According to ωB97M-V//ωB97X-D3(BJ), gaseous Ta(NH2)3 (name: triamidotantalum) has a change in the cation's energy on relaxing from the neutral's geometry of -0.33 eV.

According to ωB97M-V//ωB97X-D3(BJ), gaseous SiH(NSi2H6) (name: (disilylamido)hydridosilicon) has a change in the cation's energy on relaxing from the neutral's geometry of -0.60 eV and a change in the anion's energy on relaxing from the neutral's geometry of -0.25 eV.

At the ωB97M-V//ωB97X-D3(BJ) level, gaseous COI2 (name: diiodooxocarbon) shows a change in the cation's energy on relaxing from the neutral's geometry of -0.29 eV and a change in the anion's energy on relaxing from the neutral's geometry of -1.44 eV.

According to ωB97M-V//ωB97X-D3(BJ), gaseous GeH3(OiPr) (name: isopropoxygermane) has a change in the cation's energy on relaxing from the neutral's geometry of -0.52 eV.

At the ωB97M-V//ωB97X-D3(BJ) level, gaseous Ni(PF3)2 (name: bis(trifluorophosphine)nickel) shows a change in the cation's energy on relaxing from the neutral's geometry of -0.94 eV and a change in the anion's energy on relaxing from the neutral's geometry of -0.27 eV.

At the ωB97M-V//ωB97X-D3(BJ) level, gaseous RhCp(CO)(OH2) (name: aqua(carbonyl)(cyclopentadienyl)rhodium) shows a change in the cation's energy on relaxing from the neutral's geometry of -0.38 eV and a change in the anion's energy on relaxing from the neutral's geometry (the anion is in loosely held pieces) of -1.03 eV.

At the ωB97M-V//ωB97X-D3(BJ) level, gaseous W(NtBu)(NMe2)2 (name: (tert-butylimido)bis(dimethylamido)tungsten) shows a change in the cation's energy on relaxing from the neutral's geometry of -0.07 eV.